Computed values

crystal, space group, system, method, remark, result
"Mo(110), with half a layer of O in threefold hollows (2×1)", -, "C atom (bonded to 3 H and N; one of 8 alike) of intact adsorbed Hf(NMe2)4, coverage 0.89 per nm²", RPBE ΔSCF on r²SCAN+rVV10 geometries, "not checked against measurements; partly dissociated, with a bond stretched by over 18%; at best metastable, as a reacted form is lower; the hole is probably overscreened in this small cell; a charge-transfer final state, so the main line may lie higher", "C 1s core-level shift (CLS) referenced to C with 3 H and one N as neighbors in the free Hf(NMe2)4 molecule, with the adsorbate-free substrate's work function added 0.15 eV"
polar orthorhombic (Pca21) Hf0.75Zr0.25O2 with Sc on 6.25% of the cation sites and compensating vacancies on 1.56% of the O sites, -, "stress-free, one quasi-random Hf23Zr7Sc2O63 cell, single domain, axis 1 the long one and 3 along the polarization as counted from fluorite", r²SCAN+rVV10, -, clamped-ion term e33^(0) 0.60 C m⁻²; e33^int -1.87 C m⁻²; clamped-ion elastic stiffness C33 442 GPa
clean w-ZnO(10-10), -, "reaction HfCl3* → HfCl2* + Cl* (further dissociation; following HfCl4 → HfCl3* + Cl*; the grafted Hf is bonded to three O of the surface), surface cell area 1.34 nm²", HSE06-D3(BJ)//r²SCAN+rVV10, not checked against measurements, "energy of reaction -0.47 eV; E_rxn to the product, at the best site located -1.89 eV"
"hydroxylated monoclinic HfO2(-111) surface (2.3 terminal OH/nm², 2.3 bridging OH/nm²)", -, "C atom (in C4H10O3P; bonded to 3 H and C) of reacted BuPO3H2 (split into C4H10O3P (on Hf) and H (on O)), coverage = 0.76/nm2", PBEsol ΔSCF on r²SCAN+rVV10 geometries, not checked against measurements; other products may be lower, core-level C 1s binding-energy shift (relative to C bonded to 3 H and C in gaseous BuPO3H2) -0.31 eV
beta-Si3N4, P63/m, "interstitial O, net spin 0 μB at charge 0 and 1 μB at charge -1", DFT-r2SCAN, one charge is never the lowest (negative U), mass-weighted atomic displacement between the relaxed 0 and -1 charge states 2.51 amu^½ Å; maximum ionic displacement between the 0 and -1 charge states 0.43 angstrom
bare amorphous InGaZnO4, -, "surface In atom (bonded to 4 O, and to O of the adsorbate; 1.1 Å below the adsorbate-free surface's top heavy atom) beside reacted HCOOH (split into CHO2 (on In and Zn) and H (on O)), coverage 0.86 per nm²", HSE06 ΔSCF on r²SCAN+rVV10 geometries, "its lab check passed, but had no case like this; one small patch, and a learned potential made the glass; other products may be lower", In 3d5/2 binding energy shift relative to the substrate peak 0.46 eV
"hydroxylated monoclinic ZrO2(-111), with 4.5 bridging OH per nm²", -, "inhibitor layer of butylphosphonic acid (bound by BuPO3H2 + OH* → PC4H10O3* + H2O), 1.33 nm² cell", HSE06-D3(BJ)//r²SCAN+rVV10, r2SCAN+rVV10 missed its lab check on layers' densities and losses, "ΔE_rxn per added molecule, 0 → 0.8 nm⁻² -2.11 eV; ΔE_rxn per added molecule, 0.8 → 1.5 nm⁻² -2.55 eV; ΔE_rxn per added molecule, 1.5 → 2.3 nm⁻² -2.80 eV; ΔE_rxn per added molecule, 2.3 → 3 nm⁻² -1.47 eV; ΔE_rxn per added molecule, 3 → 3.8 nm⁻² -1.39 eV; ΔE_rxn per added molecule, 3.8 → 4.5 nm⁻² -1.59 eV"
gas-phase dissociative ionization e⁻ + Si(NMe2)2 → Si(NMe2) + NMe2⁺ + 2 e⁻, -, -, CCSD(T)//ωB97X-D3(BJ), "not checked against measurements; a ground state's spin is unsure; the ion is taken intact, though it has a lower isomer", thermochemical threshold at 0 K 12.53 eV
an isolated pair of neutral Sc and Sr atoms, -, "lowest electronic state found, head-on collision, by centre-of-mass energy", scalar-relativistic LDA, not checked against measurements, classical turning point at 1 eV 2.166 angstrom; classical turning point at 3 eV 1.938 angstrom; classical turning point at 10 eV 1.647 angstrom; classical turning point at 30 eV 1.373 angstrom; classical turning point at 100 eV 1.068 angstrom; classical turning point at 300 eV 0.812 angstrom
amorphous Ga-Zn-O with Ga:Zn = 1:2, -, "Ga atom (bonded to 4 O; 3.92 Å from the defect) at an O vacancy (charge +2; the missing O was bonded to 4 Zn; nearest metals Zn at 2.1 Å, Zn at 2.4 Å, Zn at 2.5 Å, Zn at 2.9 Å and Ga at 3.0 Å)", DFT-r2SCAN, such values missed their lab check; a learned potential made the glass; includes a lasting rearrangement of the glass, gallium-71 quadrupolar coupling C_Q 22.1 MHz; EFG asymmetry parameter η 0.26
amorphous AlOF, -, "reaction Al* + 3 F* + 2 PMe3(g) → Al vacancy + AlF3(PMe3)2(g) at a top Al atom (originally bonded to 4 F and 2 O), in a rebuilt form of the surface, 1.39 nm² cell", RPBE//r²SCAN+rVV10, not checked against measurements; one site of one small amorphous model, "overall reaction energy, normalised to the number of atoms removed 1.44 eV"
VF3⁻ formation by electron attachment to gas-phase VF4 with loss of a neutral fluorine atom, -, -, PBE0-D3(BJ)//ωB97X-D3(BJ), not checked against measurements; a structure keeps a stray imaginary mode, thermochemical threshold at 0 K 2.80 eV
isolated neutral Si–Ar diatomic system, -, "lowest-energy state found, with respect to the isolated atoms", scalar-relativistic PBE0, not checked against measurements, interatomic potential energy U(r) at r = 1.6 Å 6.657 eV; interatomic potential energy U(r) at r = 1.8 Å 2.992 eV; interatomic potential energy U(r) at r = 2 Å 1.343 eV; interatomic potential energy U(r) at r = 2.2 Å 0.575 eV; interatomic potential energy U(r) at r = 2.4 Å 0.216 eV; interatomic potential energy U(r) at r = 2.6 Å 0.055 eV
Ge, -, "nearest-neighbor N_{Ge}–Si_{Ge} pair, at the measured lattice, charge -1, atom: Si with 1 N at 1.77 Å and 3 Ge at 2.40 to 2.50 Å, part of the defect", r²SCAN ΔSCF, such values missed their lab check; one k-point can split like atoms by about 0.3 eV; the frozen core may make Si's shifts 10 to 20% too large, "Si 2p BE shift referenced to the silicon-on-germanium defect with charge 0 0.47 eV; Si 2p BE shift due to initial-state effects, relative to the Si-on-Ge defect at q = 0 0.36 eV; core-hole screening contribution to the Si 2p binding-energy shift with respect to substitutional Si_Ge with charge 0 0.11 eV"
the reaction SiHOH* → OH* + SiH* on Si-terminated tetragonal MoSi2(112), -, -, rev-vdW-DF2, -, "stretched O-Si bond length in the TS geometry (bond breaking) 1.77 angstrom; imaginary frequency of the transition state (magnitude, rigid slab) 119 1/cm; Bader charge on the adsorbate in the transition state (net) -0.15 e; change in forward activation energy on including zero-point energy -0.02 eV"
clean (100) surface of TiN, -, "reaction PhCOOH → C7H5O2* + H* (by O-H scission, with the H going to the surface's N; PhCOOH = benzoic acid), 1.16 nm² surface unit cell", rev-vdW-DF2//r²SCAN+rVV10, r2SCAN+rVV10 missed its lab check on barriers; a structure isn't fully relaxed; the path was followed in a higher electronic state, reaction barrier from the adsorbed state 0.19 eV; ΔE‡ relative to the separated reactants -1.25 eV